{"compound": "free-standing (-101) slab of monoclinic (P21/c) HfO2 with 8 cation layers", "system": "O → 2 F substitution, 1 per 35 Å² on each side", "method": "r2SCAN+rVV10", "remark": "not checked against measurements", "average net cation charge from Bader analysis in cation layer 1 from the surface, mean of both surfaces [e]": 2.67, "average net cation charge from Bader analysis in cation layer 2 from the surface, mean of both surfaces [e]": 2.66, "average net cation charge from Bader analysis in cation layer 3 from the surface, mean of both surfaces [e]": 2.65, "average net cation charge from Bader analysis in cation layer 4 from the surface, mean of both surfaces [e]": 2.65}
{"compound": "Pca2_1 ZrO2 (001) slab in vacuum (12 cation layers)", "system": "polar c axis, bare surfaces, positive and negative faces defined by the polarization before relaxation", "method": "r2SCAN+rVV10", "remark": "not checked against measurements; the film left that phase as it relaxed, and what it became depends on the search", "average net cation charge from Bader analysis in cation layer 1, counted from the face with positive bound charge [e]": 2.58, "average net cation charge from Bader analysis in cation layer 2, counted from the face with positive bound charge [e]": 2.66, "average net cation charge from Bader analysis in cation layer 3, counted from the face with positive bound charge [e]": 2.67, "average net cation charge from Bader analysis in cation layer 4, counted from the face with positive bound charge [e]": 2.67, "average net cation charge from Bader analysis in cation layer 5, counted from the face with positive bound charge [e]": 2.67, "average net cation charge from Bader analysis in cation layer 6, counted from the face with positive bound charge [e]": 2.67}
{"compound": "free-standing (-101) slab of monoclinic (P21/c) Hf0.5Zr0.5O2 with 8 cation layers", "system": "bare, with alternating planes of hafnium and zirconium", "method": "r2SCAN+rVV10", "remark": "not checked against measurements", "average net cation charge from Bader analysis in cation layer 1 from the surface, mean of both surfaces [e]": 2.58, "average net cation charge from Bader analysis in cation layer 2 from the surface, mean of both surfaces [e]": 2.65, "average net cation charge from Bader analysis in cation layer 3 from the surface, mean of both surfaces [e]": 2.66, "average net cation charge from Bader analysis in cation layer 4 from the surface, mean of both surfaces [e]": 2.67}